First-principles data

According to r²SCAN+rVV10, AgAu3Ba2Sb4 [P-4m2] has a Ba 5p electron count per atom (filled states) of 6.0, an occupied Ba 5p band center relative to the Fermi level of -13.89 eV, an Ag 4d electron count per atom (filled states) of 9.9, an occupied Ag 4d band center relative to the Fermi level of -4.95 eV, an Au 5d electron count per atom (filled states) of 9.7 and an occupied Au 5d band center relative to the Fermi level of -4.94 eV.